DFT results

## fluorine-passivated Si(100)-2×1 surface with a single F on every dimer atom, surface Si atom (bonded to F and 2 Si, and to C of the adsorbate; 1.4 Å below the adsorbate-free surface's top heavy atom) beside reacted hexafluorobutadiene (split into C4F5 (on Si) and F (on Si)), coverage 0.85 per nm²
r2SCAN+rVV10 results
remark: other products may be lower
interatomic distance between bonded Si and F atoms: 1.62 Å
lower end of the Si–Si bond-length range: 2.36 Å
upper end of the Si–Si bond-length range: 2.37 Å
Si–C bond length to the adsorbate: 1.86 Å